Computed values

formula & space group & functional & remark & result \\
\hline
InGa$_{4}$N$_{5}$ & Imm2, #44 & PET-OMat-S (machine-learned potential) & without LO-TO splitting & highest optical phonon frequency at Γ 649 cm^-1 \\
Sn$_{2}$Si$_{3}$ & R$\bar{3}$m, #166 & HSE06 & - & calculated direct gap E$_{g}$,dir 0.414 eV \\